Computed values

[LDA] Mn solute at the bcc Mo Σ3 (110) twist boundary, replacing Mo, 4.75 solute atoms per nm²: magnetic moment of the Mn solute = 2.00 μB